DFT results

InGa5As5Sb [P3m1], -2.4% biaxial strain in the (0001) plane by r2SCAN -> strain along the (0001) plane normal 0.964 %